Crystal; Symmetry; Case; Functional; Remark; Result
AuAg₂; I4/mmm; silver-site palladium, 1 in 18; PBEsol; doubtful; near-Fermi-level density of states (DOS, window half-width ≈ 0.4 eV) 0.238 states/eV per atom
HfTa₄VC₄; R3̄m; neutral vacant tantalum site (site 1 of 2), 40-atom cell; OFR2; -; near-Fermi-level density of states (DOS, window half-width ≈ 0.4 eV) 0.376 states/eV per atom
Ti₃Pt₂PdZn₂Al; Amm2; titanium-site manganese (site 1 of 2), 16.7% Mn; HISS; doubtful: the cells may be in different spin or electronic states, so their differences needn't come from the stated change; near-Fermi-level density of states (DOS, window half-width ≈ 0.4 eV) 0.308 states/eV per atom
Sc3TiN4; Cmmm; O substituting for N (next to 5 Sc and 1 Ti), 1 in 16; HSE06; -; near-Fermi-level density of states (DOS, window half-width ≈ 0.4 eV) 0.172 states/eV per atom
Ti₄C₃Bi; R3̄m; neutral vacant titanium site (6-fold site), 32-atom cell; PBEsol; -; near-Fermi-level density of states (DOS, window half-width ≈ 0.4 eV) 0.486 states/eV per atom
Zn₂Au₁₀Ga₉Sb₉; P3; far pair; OFR2; -; near-Fermi-level density of states (DOS, window half-width ≈ 0.4 eV) 0.367 states/eV per atom
Ca₂Pt₃InAl₄; P4̄m2; neutral vacant platinum site (5-fold site), 30-atom cell; PBEsol; -; near-Fermi-level density of states (DOS, window half-width ≈ 0.4 eV) 0.478 states/eV per atom
B2 cobalt monoaluminide; Pm3̄m; cobalt-site zinc, 1 in 16; PBEsol; -; near-Fermi-level density of states (DOS, window half-width ≈ 0.4 eV) 0.518 states/eV per atom
ZrFe₅Ga₇; C2; -; r²SCAN+rVV10; -; "near-Fermi-level density of states (DOS, window half-width ≈ 0.4 eV) 0.445 states/eV per atom; spin polarisation in the vicinity of the Fermi level -20.44 %; largest on-site spin moment 2.717 μ_B"
LaZrGe; P4/nmm; neutral vacant lanthanum site, 24-atom cell; HSE06; -; near-Fermi-level density of states (DOS, window half-width ≈ 0.4 eV) 0.847 states/eV per atom
Ir5Sn7; I4mm; Pt substituting for Ir (9-fold site), 1 in 15; LDA; -; near-Fermi-level density of states (DOS, window half-width ≈ 0.4 eV) 0.377 states/eV per atom
Ti₂Rh; I4/mmm; rhodium-site strontium, 1 in 9; r²SCAN; -; near-Fermi-level density of states (DOS, window half-width ≈ 0.4 eV) 0.784 states/eV per atom
orthorhombic lanthanum copper oxide; -; copper-site niobium, 1 in 4; PBEsol; -; near-Fermi-level density of states (DOS, window half-width ≈ 0.4 eV) 0.023 states/eV per atom
Y₂Pt; Pnma; -; vdW-DF3-opt1; -; near-Fermi-level density of states (DOS, window half-width ≈ 0.4 eV) 0.932 states/eV per atom
U3Bi4; I-43d; Pb substituting for Bi, 6.25% Pb; PBEsol; -; "near-Fermi-level density of states (DOS, window half-width ≈ 0.4 eV) 2.803 states/eV per atom; spin polarisation in the vicinity of the Fermi level 79.67 %; net spin magnetisation per cell 25.87 μ_B; largest on-site spin moment 2.054 μ_B"
Mg₆Ir; Cmcm; neutral vacant iridium site, 42-atom cell; PBEsol; -; near-Fermi-level density of states (DOS, window half-width ≈ 0.4 eV) 0.439 states/eV per atom
Mo₄Al₃; I4/mmm; molybdenum-site tungsten (next to 6 Al and 8 Mo), 1 in 20; PBEsol; -; near-Fermi-level density of states (DOS, window half-width ≈ 0.4 eV) 0.540 states/eV per atom
Ru₅CoAl₆; P4/mmm; neutral vacant aluminum site (14-fold site), 24-atom cell; TM; -; near-Fermi-level density of states (DOS, window half-width ≈ 0.4 eV) 0.939 states/eV per atom
Y₂Pt₃AlSi₄; P4̄m2; -; r²SCAN; -; near-Fermi-level density of states (DOS, window half-width ≈ 0.4 eV) 0.270 states/eV per atom
IrPtGe₂; P2₁/m; neutral vacant germanium site (6-fold site), 32-atom cell; GAM; -; near-Fermi-level density of states (DOS, window half-width ≈ 0.4 eV) 0.325 states/eV per atom
ordered Mg₂.₅Zn₀.₅Ag₂; P4/mmm; -; LDA; doubtful; near-Fermi-level density of states (DOS, window half-width ≈ 0.4 eV) 0.266 states/eV per atom
TiPt₂Al; P4/mmm; neutral vacant titanium site, 32-atom cell; r²SCAN+SOC; -; near-Fermi-level density of states (DOS, window half-width ≈ 0.4 eV) 0.662 states/eV per atom
MnSnSe₄; -; 2D form; r²SCAN; -; "near-Fermi-level density of states (DOS, window half-width ≈ 0.4 eV) 0.214 states/eV per atom; spin polarisation in the vicinity of the Fermi level 23.39 %; largest on-site spin moment 3.411 μ_B"
Ca2Au3Sn2; C2/m; -; HISS; -; near-Fermi-level density of states (DOS, window half-width ≈ 0.4 eV) 0.251 states/eV per atom